Computed values

HSE06 gives monoclinic Ta$_{4}$AsP$_{3}$ in C2, no. 5 (remark: doubtful: it includes the strain energy of another functional's geometry) an alloy formation enthalpy from the I41md parent compounds TaAs and TaP of 12.64 meV/atom.